Calculated properties

We ran transition-state theory on optB88-vdW//r²SCAN+rVV10 on H2 adsorbed on a full inhibitor layer of butyltrihydroxysilane (bound by Si(nBu)(OH)3 → SiC4H11O3* + ½ H2; 5.6 per nm²) on bare TiN(100) (1.78 nm² cell) (remark: r2SCAN+rVV10 missed its lab check on layers' densities and losses) and found that its log10 of the molecular desorption rate constant in s⁻¹ at 150 °C is 11.8, its log10 of the molecular desorption rate constant in s⁻¹ at 250 °C is 11.7, its log10 of the molecular desorption rate constant in s⁻¹ at 350 °C is 11.7 and its log10 of the molecular desorption rate constant in s⁻¹ at 450 °C is 11.6.
When tetrakis(dimethylamido)hafnium adsorbed on a full inhibitor layer of (dimethylamino)trimethylsilane (bound by SiMe3(NMe2) + H* → SiC3H9* + C2H7N; 3.1 per nm²), less one molecule per cell, on hydroxylated monoclinic HfO2(-111), with 2.3 terminal OH and 2.3 bridging OH per nm² (1.31 nm² cell) is calculated with transition-state theory on ωB97M-V//r²SCAN+rVV10 (remark: not checked against measurements; the reference layer relaxed to a lower form; with estimated vibrations), the log10 of the molecular desorption rate constant in s⁻¹ at 150 °C is 10.6 and the log10 of the molecular desorption rate constant in s⁻¹ at 250 °C is 12.2.